DFT results

Si(100)-(2×1), with one Cl on each dimer atom, etch step (*Si)2(*SiCl)SiCl + HCl(g) → (*Si)(*SiCl)SiCl2 + *SiH (HCl breaking the Si-Si back bond; doped with P; P in place of a subsurface Si, two bonds from the site), 1.18 nm² cell; RPBE//r2SCAN+rVV10 (remark: not checked against measurements; a state is metallic, and so sensitive to the k-mesh); adsorption energy before reaction (negative if bound): 0.06 eV; reaction energy (from the separated reactants to the product, at the best site found): 0.90 eV
bare GaAs(111)A(2×2) slab, reaction AsH3(g) → AsH2* + H* (dissociative adsorption; AsH2 goes to the Ga atom and H to the As atom) at two bonded surface atoms (bare Ga and bare As), periodic surface cell, 1.66 nm²; HSE06-D3(BJ)//r2SCAN+rVV10 (remark: not checked against measurements); adsorption energy before reaction (negative if bound): -0.55 eV; reaction energy (from the separated reactants to the product): -0.63 eV
hydroxylated α-Al₂O₃(0001) with 15.3 bridging OH/nm², reaction O-H* + MnCp2 → O-Mn(C5H5)* + CpH (first ligand exchange), periodic surface cell, 1.37 nm²; r2SCAN+rVV10 (remark: not checked against measurements); adsorption energy before reaction (negative if bound): -1.12 eV; reaction energy (from the separated reactants to the separated products): 0.36 eV; reaction energy (from the separated reactants to the separated products, at the best site found): -0.70 eV; reaction energy (from the separated reactants to the adsorbed products, before desorption): -0.28 eV; desorption energy of the gaseous product: 0.64 eV
ScF₃(100) at its fivefold site, ligand transfer F* + SiCl3(CH3) → Cl* + SiFCl2(CH3), which hands Cl to a top Sc atom (originally bonded to 5 F), 1.62 nm^2 surface supercell; RPBE//r2SCAN+rVV10 (remark: not checked against measurements); adsorption energy before reaction (negative if bound): 0.16 eV; reaction energy (from the separated reactants to the separated products): -0.12 eV; reaction energy (from the separated reactants to the adsorbed products, before desorption): 0.32 eV; desorption energy of the gaseous product: -0.45 eV
α-cristobalite SiO₂(101) surface with a single-silanol density of 4.9 nm⁻², reaction O-SiH2(SiH3)* + O3 → O-SiH(SiH3)(OOOH)* (oxidant's insertion; following O-H* + Si3H8 → O-SiH2(SiH3)* + SiH4; the grafted Si is bonded to one O of the surface), periodic surface cell, 1.63 nm²; r2SCAN+rVV10 (remark: not checked against measurements); adsorption energy before reaction (negative if bound): -0.39 eV; reaction energy (from the separated reactants to the product): -3.73 eV; reaction energy (from the separated reactants to the product, at the best site found): -3.98 eV
Ge(110):H, reaction Si2Cl6(g) + H* → SiCl3* + SiHCl3(g) (exchange with a surface group; the two bonds swap partners) at a surface Ge atom, periodic surface cell, 1.36 nm²; HSE06-D3(BJ)//r2SCAN+rVV10 with a ωB97M-V cluster correction (remark: not checked against measurements); adsorption energy before reaction (negative if bound): -0.48 eV; reaction energy (from the separated reactants to the separated products): -0.55 eV; reaction energy (from the separated reactants to the adsorbed products, before desorption): -1.00 eV; desorption energy of the gaseous product: 0.44 eV
bare InP(111)A(2×2) slab, reaction Sb(CH3)3(g) → Sb(CH3)2* + CH3* (dissociative adsorption; Sb(CH3)2 goes to the P atom and CH3 to the In atom) at two bonded surface atoms (bare In and bare P), periodic surface cell, 1.80 nm²; r2SCAN+rVV10 (remark: not checked against measurements); adsorption energy before reaction (negative if bound): -0.75 eV; reaction energy (from the separated reactants to the product): -0.11 eV; reaction energy (from the separated reactants to the product, at the best site found): -0.72 eV
SnF4(001), ligand transfer F* + TiCl4 → Cl* + TiFCl3, which hands Cl to a top Sn atom (originally bonded to 6 F; already with 2 Cl in place of as many F), 1.65 nm² cell; HSE06-D3(BJ)//r2SCAN+rVV10 (remark: not checked against measurements); adsorption energy before reaction (negative if bound): -0.44 eV; reaction energy (from the separated reactants to the separated products): 0.18 eV; reaction energy (from the separated reactants to the adsorbed products, before desorption): 0.00 eV; desorption energy of the gaseous product: 0.18 eV